crystal	case	method	remark	result
clean Ru(0001)	reaction HfCp(NMe2)3 → C11H22HfN3* + H* (by C-H scission; HfCp(NMe2)3 = (cyclopentadienyl)tris(dimethylamido)hafnium) at a full inhibitor layer of ethanethiol (bound by EtSH → C2H5S* + ½ H2; 6.3 per nm²), 1.57 nm² cell	rev-vdW-DF2//r2SCAN+rVV10	not checked against measurements; an unconfirmed saddle	ΔE‡ relative to the separated reactants 2.36 eV; activation barrier from the adsorbed state 2.90 eV; ΔE_TS, inhibited minus uninhibited surface, each at its best site 4.69 eV
amorphous Al2O3 film surface with an areal OH density of 7.2/nm²	reaction O-[C2H6ClSi]* + MoO2Cl2 → O-MoOCl2(O[C2H6ClSi])* at a full inhibitor layer of dichlorodimethylsilane (bound by SiMe2Cl2 + H* → SiC2H6Cl* + HCl; 3.6 per nm²), less one molecule per cell,, 1.11 nm² cell	HSE06-D3(BJ)//r2SCAN+rVV10	not checked against measurements; one patch of a glass that a learned potential made; the slab has a lower form	ΔE‡ relative to the separated reactants 0.18 eV; activation barrier from the adsorbed state 1.02 eV; energy of the adsorbed products relative to the separated reactants -1.23 eV
bare TiN(100)	reaction MoOCl4 → MoOCl3* + Cl* at a full inhibitor layer of pyridine (bound by pyridine → C5H4N* + ½ H2; 4.5 per nm²), 1.78 nm² cell	r2SCAN+rVV10	not checked against measurements; its electronic state is in doubt	ΔE‡ relative to the separated reactants -1.90 eV; ΔE_TS, inhibited minus uninhibited surface, each at its best site 3.56 eV
bare C54 TiSi2(001) surface	reaction [C4H7O]* + Ru(tmm)(CO)3 → [C4H7O]Ru(tmm)(CO)2* + CO (Ru(tmm)(CO)3 = tricarbonyl(trimethylenemethane)ruthenium) at a full inhibitor layer of butanal (bound by butanal → C4H7O* + H*; 3.8 per nm²), 1.57 nm² cell	rev-vdW-DF2//r2SCAN+rVV10	not checked against measurements; from a constrained structure, not a true saddle; the constraint may raise the top; the slab has a lower form	ΔE‡ relative to the separated reactants 1.79 eV; activation barrier from the adsorbed state 2.37 eV
amorphous Si3N4, surface groups: 4.3 NH2/nm² + 4.3 NH/nm²	reaction N-H* + MoCl5 → N-MoCl4* + HCl at a full inhibitor layer of acetic acid (bound by AcOH + NH2* → C2H3O2* + NH3; 4.3 per nm²), 1.16 nm² cell	HSE06-D3(BJ)//r2SCAN+rVV10	not checked against measurements; a higher saddle may lie on the way; from a constrained structure, not a true saddle; its edge-sharing tetrahedra may be unusually reactive; one patch of a glass that a learned potential made; the slab has a lower form	ΔE‡ relative to the separated reactants -0.66 eV; activation barrier from the adsorbed state 0.22 eV; ΔE_TS, inhibited minus uninhibited surface, each at its best site 0.61 eV
bare Cu(111)	reaction HfCp(NMe2)3 → Hf(C5H5)(NMe2)2* + NMe2* (HfCp(NMe2)3 = (cyclopentadienyl)tris(dimethylamido)hafnium) at a full inhibitor layer of methanesulfonic acid (bound by MeSO3H → CH3SO3* + ½ H2; 5.4 per nm²), 1.48 nm² cell	optB88-vdW//r2SCAN+rVV10	not checked against measurements; a lower path may exist; a surface atom is drawn up, over an unknown barrier; an inhibitor lifts off the surface, over an unknown barrier; an unconfirmed saddle; includes a rearrangement of the surface; the inhibitors move aside, over an unknown barrier; the reference layer relaxed to a lower form	ΔE‡ relative to the separated reactants 0.46 eV; activation barrier from the adsorbed state 1.40 eV; ΔE_TS, inhibited minus uninhibited surface, each at its best site 0.86 eV
amorphous SiO2 film surface with an areal OH density of 4.1/nm²	reaction [C5H13O2Si]* + Mo(cht)(CO)3 → [C5H13O2Si]Mo(cht)(CO)2* + CO (Mo(cht)(CO)3 = tricarbonyl(cycloheptatriene)molybdenum) at a full inhibitor layer of trimethoxy(propyl)silane (bound by Si(nPr)(OMe)3 + H* → SiC5H13O2* + CH4O; 2.8 per nm²), 1.45 nm² cell	ωB97M-V//r2SCAN+rVV10	not checked against measurements; an unconfirmed saddle; one patch of a glass that a learned potential made; the slab has a lower form	ΔE‡ relative to the separated reactants 0.98 eV; activation barrier from the adsorbed state 1.63 eV
amorphous Si2N2O with 1.7 NH2, 3.4 OH and 3.4 NH per nm²	reaction O-H* + MoCl5 → O-MoCl4* + HCl at a full inhibitor layer of (dimethylamino)trimethylsilane (bound by SiMe3(NMe2) + H* → SiC3H9* + C2H7N; 2.5 per nm²), 1.18 nm² cell	HSE06-D3(BJ)//r2SCAN+rVV10	not checked against measurements; its edge-sharing tetrahedra may be unusually reactive; one patch of a glass that a learned potential made; the slab has a lower form	ΔE‡ relative to the separated reactants 1.80 eV; ΔE_TS, inhibited minus uninhibited surface, each at its best site 2.88 eV; energy of the adsorbed products relative to the separated reactants 1.06 eV; E(separated products) − E(separated reactants) 0.71 eV
amorphous HfO2 with 6.7 OH per nm²	reaction O-H* + HfCp(NMe2)3 → O-Hf(C5H5)(NMe2)2* + HNMe2 (HfCp(NMe2)3 = (cyclopentadienyl)tris(dimethylamido)hafnium) at a full inhibitor layer of butanethiol (bound by BuSH + OH* → C4H9S* + H2O; 3.3 per nm²), 1.19 nm² cell	optB88-vdW//r2SCAN+rVV10	not checked against measurements; one patch of a glass that a learned potential made	ΔE‡ relative to the separated reactants 0.40 eV; activation barrier from the adsorbed state 1.48 eV; ΔE_TS, inhibited minus uninhibited surface, each at its best site 2.13 eV; energy of the adsorbed products relative to the separated reactants -0.19 eV; E(separated products) − E(separated reactants) -0.10 eV
bare Mo(110)	reaction MoCl5 → MoCl4* + Cl* at a full inhibitor layer of 1-hexyne (bound by BuCCH → C6H9* + ½ H2; 5.9 per nm²), 1.54 nm² cell	rev-vdW-DF2//r2SCAN+rVV10	not checked against measurements; a structure isn't fully relaxed; the top may be a constrained point on the way into the layer	ΔE‡ relative to the separated reactants 2.78 eV
PSG with a cation fraction P/(P + Si) of 1/9 (model Si32P4O74)	reaction P=O + H2O → P(OH)-OH of one molecule with one P=O bond, lowest found in a search over such bonds	r2SCAN on r2SCAN+rVV10 geometries	barely checked against measurements; the glass is a bond-switching model; probably about 0.2 eV too low, to judge by coupled cluster on molecules	relative TS energy ΔE_TS (w.r.t. the gas-phase reactant and guest-free glass) 0.90 eV
bare Co(0001)	reaction Ru(tmm)(CO)3 → Ru(tmm)(CO)2* + CO* (Ru(tmm)(CO)3 = tricarbonyl(trimethylenemethane)ruthenium) at a full inhibitor layer of acetic acid (bound by AcOH → C2H3O2* + ½ H2; 6.8 per nm²), less one molecule per cell,, 1.47 nm² cell	optB88-vdW//r2SCAN+rVV10	not checked against measurements; from a constrained structure, not a true saddle; the inhibitors move aside, over an unknown barrier; the top may be a constrained point on the way into the layer	ΔE‡ relative to the separated reactants 1.76 eV; ΔE_TS, inhibited minus uninhibited surface, each at its best site 3.98 eV
hydrogenated amorphous silicon carbide (SiC:H) with 42% H (modelled as Si40C44H60)	reaction Si-C + H2 → Si-H + H-C of one molecule with one Si-C bond, at one 1.89 Å bond picked as typical, with the attacked Si bonded to 4 C, and the leaving C to 2 H and 2 Si at angles of 105°, 107° and 115° to the bond	r2SCAN+rVV10	barely checked against measurements; the glass is a bond-switching model; probably about 0.2 eV too low, to judge by coupled cluster on molecules; the highest of 2 saddles	relative TS energy ΔE_TS (w.r.t. the gas-phase reactant and guest-free glass) 2.97 eV; reaction barrier measured from the molecule's most stable state beside the bond 3.01 eV
hydroxylated monoclinic ZrO2 (-111) surface with a bridging OH density of 4.5 nm⁻²	reaction O-H* + Hf(NO3)4 → O-Hf(NO3)3* + HNO3, 1.33 nm² cell	HSE06-D3(BJ)//r2SCAN+rVV10	r2SCAN+rVV10 missed its lab check on barriers; a higher saddle may lie on the way; a lower path may exist; the saddle may be that of another motion	ΔE‡ relative to the separated reactants -2.06 eV
clean W(110)	reaction [C5H14NSi]* + SiH(NMe2)3 → NMe2* + [C5H14NSi]SiH(NMe2)2* (SiH(NMe2)3 = tris(dimethylamino)silane) at a full inhibitor layer of (dimethylamino)trimethylsilane (bound by SiMe3(NMe2) → SiC5H14N* + ½ H2; 2.0 per nm²), 1.48 nm² cell	optB88-vdW//r2SCAN+rVV10	not checked against measurements; from a constrained structure, not a true saddle	ΔE‡ relative to the separated reactants 3.31 eV; activation barrier from the adsorbed state 4.18 eV
organosilicate glass (SiCOH) with one methyl group to each Si (modelled as Si22C22O33H66)	reaction Si-CH3 + HCl → Si-Cl + CH4 of one molecule with one Si-CH3 bond, at one 1.84 Å bond picked as typical, with the attacked Si bonded to 3 O and 1 C, and the leaving C to 3 H and 1 Si at angles of 111°, 111° and 111° to the bond	PBE0-D3(BJ) on r2SCAN+rVV10 geometries	barely checked against measurements; the glass is a bond-switching model; probably about 0.2 eV too low, to judge by coupled cluster on molecules	relative TS energy ΔE_TS (w.r.t. the gas-phase reactant and guest-free glass) 1.69 eV; reaction barrier measured from the molecule's most stable state beside the bond 2.17 eV
amorphous-phase LaAlO3	reaction La-O + NH3 → La-NH2 + H-O of one molecule with one La-O bond, at one 2.79 Å bond picked for a low transition state, with the attacked La bonded to 6 O, and the leaving O to 4 La at angles of 87°, 127° and 130° to the bond	r2SCAN+rVV10	barely checked against measurements; a learned potential made the glass; other bonds change too; probably about 0.2 eV too low, to judge by coupled cluster on molecules; the search is unsure in glasses with a metal; the attacked bond doesn't fully break	relative TS energy ΔE_TS (w.r.t. the gas-phase reactant and guest-free glass) -0.47 eV; reaction barrier measured from the molecule's most stable state beside the bond 0.44 eV
Mo native oxide, modeled as a-MoO3 with 4.1 OH/nm²	reaction [C4H9S]* + HfCl4 → Cl* + [C4H9S]HfCl3 at a full inhibitor layer of butanethiol (bound by BuSH + OH* → C4H9S* + H2O; 4.1 per nm²), 1.46 nm² cell	r2SCAN+rVV10	not checked against measurements; from a constrained structure, not a true saddle; one patch of a glass that a learned potential made; the products lie above the transition state	ΔE‡ relative to the separated reactants 0.62 eV
hydrogenated amorphous silicon carbonitride (SiCN:H) with 39% H (modelled as Si36N22C28H54)	reaction Si-C + NH3 → Si-NH2 + H-C of one molecule with one Si-C bond, at one 1.85 Å bond picked as typical, with the attacked Si bonded to 1 N and 3 C, and the leaving C to 1 H and 3 Si at angles of 104°, 111° and 116° to the bond	r2SCAN+rVV10	barely checked against measurements; the glass is a bond-switching model; probably about 0.2 eV too low, to judge by coupled cluster on molecules	relative TS energy ΔE_TS (w.r.t. the gas-phase reactant and guest-free glass) 3.21 eV; reaction barrier measured from the molecule's most stable state beside the bond 3.59 eV
amorphous Ta2O5 film surface with an areal OH density of 4.7/nm²	reaction Hf(NMe2)4 → HfC8H24N4(H2)* (in which the surface's O-H bond parts, with what it took from the surface in brackets; Hf(NMe2)4 = tetrakis(dimethylamido)hafnium) at a full inhibitor layer of trimethoxy(propyl)silane (bound by Si(nPr)(OMe)3 + H* → SiC5H13O2* + CH4O; 1.6 per nm²), 1.27 nm² cell	ωB97M-V//r2SCAN+rVV10	not checked against measurements; one patch of a glass that a learned potential made; the slab has a lower form; the top may be a constrained point on the way into the layer	ΔE‡ relative to the separated reactants -0.27 eV
amorphous TiO2 film surface with an areal OH density of 4.1/nm²	reaction O-[C6H11]* + HfCl4 → O-HfCl3* + [C6H11]Cl at a full inhibitor layer of 3-hexyne (bound by hexyne + H* → C6H11*; 2.7 per nm²), 1.46 nm² cell	rev-vdW-DF2//r2SCAN+rVV10	not checked against measurements; an unconfirmed saddle; one patch of a glass that a learned potential made	ΔE‡ relative to the separated reactants 0.39 eV; activation barrier from the adsorbed state 1.97 eV
fluorinated silica glass (SiOF) at 7 at.% F (simulated as Si36F8O68)	reaction Si-F + HF → Si-F + HF of one molecule with one Si-F bond, at one 1.58 Å bond picked as typical, with the attacked Si bonded to F at 1.58, O at 1.60, O at 1.61 and O at 1.61 Å, and the leaving F to 1 Si	r2SCAN on r2SCAN+rVV10 geometries	barely checked against measurements; the glass is a bond-switching model; probably about 0.2 eV too low, to judge by coupled cluster on molecules	relative TS energy ΔE_TS (w.r.t. the gas-phase reactant and guest-free glass) 1.26 eV; reaction barrier measured from the molecule's most stable state beside the bond 1.55 eV
borophosphosilicate glass (BPSG) with 3 B and 2 P atoms per 14 Si atoms (Si28B6P4O75 cell)	reaction B-O + HCl → B-Cl + H-O of one molecule with one B-O bond, at one 1.35 Å bond picked as typical, with the attacked B bonded to 3 O, and the leaving O to 1 B and 1 Si at an angle of 142° to the bond	r2SCAN+rVV10	barely checked against measurements; the glass is a bond-switching model; probably about 0.2 eV too low, to judge by coupled cluster on molecules; the highest of 2 saddles	relative TS energy ΔE_TS (w.r.t. the gas-phase reactant and guest-free glass) 1.38 eV; reaction barrier measured from the molecule's most stable state beside the bond 1.57 eV
amorphous-phase HfSiO4	reaction Hf-O + HCl → Hf-Cl + H-O of one molecule with one Hf-O bond, at one 2.11 Å bond picked as typical, with the attacked Hf bonded to 6 O, and the leaving O to 1 Si and 2 Hf at angles of 92° and 135° to the bond	r2SCAN+rVV10	barely checked against measurements; a learned potential made the glass; probably about 0.2 eV too low, to judge by coupled cluster on molecules; the search is unsure in glasses with a metal; the attacked bond doesn't fully break	relative TS energy ΔE_TS (w.r.t. the gas-phase reactant and guest-free glass) 1.01 eV; reaction barrier measured from the molecule's most stable state beside the bond 0.06 eV